Simulation summary

Compound  System  Method  Remark  Binding energy (positive if bound) relative to interstitial H 8.6 Å into the Si0.25Ge0.75 (Fermi level at the VBM of Si0.25Ge0.75) [eV]  Binding energy (positive if bound) relative to interstitial H 8.6 Å into the Si0.25Ge0.75 (Fermi level at mid-gap of Si0.25Ge0.75) [eV]  Binding energy (positive if bound) relative to interstitial H 8.6 Å into the Si0.25Ge0.75 (Fermi level at the CBM of Si0.25Ge0.75) [eV]
Ge dangling bond (backed by two Si and one Ge) with added H near the interface of SiO2 on relaxed Si0.25Ge0.75(001)  1.4 angstroms inside the Si0.25Ge0.75 from interface 1  r²SCAN  one site in one model; a lower structure may be missing; the same calculation in HSE06 missed its lab check  2.06  2.16  1.73